Computed values

bare TiN(100) surface, reaction NMe3 → C3H8N* + H* (by C-H scission, with the H going to the surface's N; NMe3 = trimethylamine), 1.16 nm² cell, gas at 10 Pa by transition-state theory on r²SCAN+rVV10 (remark: this method missed its lab check on sticking probabilities; with estimated vibrations) => log10 of the prefactor of the reaction from the adsorbed state in s⁻¹ (250 °C) 12.5, log10 of the rate constant of the reaction from the adsorbed state in s⁻¹ (250 °C) -0.1